compound & space group & system & functional & remark & result \\
\hline
Y2La2Si3 & No. 187 & - & PET-OMAD-S (machine-learned potential) & - & volume 30 Å³ per atom \\
MoSeTe & P-6m2 & - & r2SCAN & - & mean electron mass 0.70 electron masses \\
Zn2MgO3 & No. 44 & (001) in-plane biaxial strain of +3%, no out-of-plane cell relaxation & PBE & - & lowest optical phonon at the zone centre (negative if imaginary) 120.8 cm⁻¹; mean electronic relative permittivity 4.268; long-wavelength refractive index (mean over directions) 2.066 \\
Al3Ga3P5As & No. 156 & (0001) biaxial strain, ε = -0.5% & rSCAN & - & hole mass (harmonic mean over directions) 0.367 m_e \\
Ni2PdFe & No. 160 & - & r2SCAN & - & net moment 1.2 μB per atom \\
C14 Fe2Hf & No. 194 & [0001] axis strained by +2.25%, remaining dimensions unchanged & PBE & doubtful & density of states within about 0.4 eV of the Fermi level 0.853 states/eV per atom; energy relative to the unstrained cell 5.820 meV/atom \\
Co2PtNi & Cmmm & - & EAM (force field) & - & shear modulus (Hill average) 60.55 GPa; Young's modulus (Hill average) 164.6 GPa; Poisson's ratio (Hill average) 0.360; longitudinal speed of sound in a polycrystal 4.587 km/s; transverse speed of sound in a polycrystal 2.148 km/s; elastic Debye temperature 316.6 K \\
Hf2MgO5 & No. 63 & -2.4% strain applied along the [010] axis & r2SCAN & - & volume 13 Å³ per atom \\
GaCuSSe & No. 187 & - & PBE+D3(BJ) & - & density of states within about 0.2 eV of the Fermi level 0.173 states/eV per atom \\
CoRh & No. 166 & - & PET-OMat-S (machine-learned potential) & - & volume 13 Å³ per atom \\
Ti2GeO6 & C2 & - & vdW-DF2 & - & mean electron mass 1.75 electron masses \\
AuNi2 & I4/mmm & spins alternating (110) planes & PBEsol & - & largest spin moment on one atom 0.000 μB; energy relative to the ferromagnetic start 18.39 meV per Ni atom \\